DFT results

1. 1T-titanium(IV) selenide (#164), freestanding sheet, 1 layer thick: PET-MAD-S 1.6 (machine-learned potential) (remark: doubtful: it includes the strain energy of another functional's geometry) E_f -1.27 eV atom⁻¹
2. zinc-blende GaP (F-43m), (110) surface, 5.8 Å film: GGA-PBE valence band maximum below the vacuum level 5.35 eV [experiment: ionisation energy = 5.98 eV (single crystal, (110) face, 1x1 surface)]
3. CdI2-type hafnium(IV) sulfide, freestanding sheet, 5-layer: HSE06@PBE theoretical Eg^dir 2.850 eV
4. monoclinic titanium(II) oxide, (100) surface plane, 12.3 Å thick: GGA-PBEsol near-Fermi-level density of states (DOS, window half-width ≈ 0.2 eV) 0.614 states/eV per atom